ZrGe₈Si₃Se₂₄ (100) (C2); r²SCAN+rVV10; valence band maximum below the vacuum level: 5.8 eV